{"compound": "AlCaHSi", "space_group": "P3m1, no. 156", "system": "(112̄0) surface, 6.2 Å thick film", "method": "r²SCAN", "surface energy [J/m2]": 1.05}
{"compound": "Cl₆HfLi₂", "system": "substitutional sulfur impurity at the chlorine site in a sheet, 1 out of 24", "method": "r²SCAN", "theoretical widest gap near the Fermi level [eV]": 2.610, "theoretical gap between filled and empty levels [eV]": 0.962}
{"compound": "Cd₄HgSTe₄", "space_group": "R3m, no. 160", "system": "substitutional bromine impurity at the sulfur site, 1 out of 4", "method": "r²SCAN", "lattice constant a [Å]": 4.602, "lattice constant c [Å]": 55.54, "mean distance from the doped site to its 4 nearest neighbours [Å]": 3.024, "change in volume per atom [%]": 2.254}
{"compound": "Al₅Ni₂Pt₂Ru", "space_group": "P4mm, no. 99", "method": "PET-OMat-S (machine-learned potential)", "elastic constant C44 [GPa]": 94.62, "Poisson's ratio (Hill average)": 0.337, "longitudinal speed of sound in a polycrystal [km/s]": 5.304, "transverse speed of sound in a polycrystal [km/s]": 2.630, "elastic Debye temperature [K]": 369.8}
{"compound": "LaPdRhSi₂", "space_group": "I4̄m2, no. 119", "system": "(100) surface, 4.1 Å thick film", "method": "AM05", "density of states within about 0.2 eV of the Fermi level [states/eV per atom]": 0.864}
{"compound": "Ca₂O₄Sn", "space_group": "Pbam, no. 55", "system": "(100) surface, 14.3 Å thick film", "method": "HSE12s", "ionization energy [eV]": 6.82}
{"compound": "MnTa₂", "space_group": "I4/mmm, no. 139", "system": "neutral missing manganese atom, Ta-rich environment, 27 atoms per supercell", "method": "HSE", "remark": "doubtful: it includes the strain energy of another functional's geometry", "formation energy [eV]": 2.06}
{"compound": "Ge₃Na₂P₃", "space_group": "P1̄, no. 2", "system": "substitutional barium impurity at the sodium site (12-fold site), 1 out of 8", "method": "HSE", "theoretical widest gap near the Fermi level [eV]": 1.520, "theoretical gap between filled and empty levels [eV]": 0.000}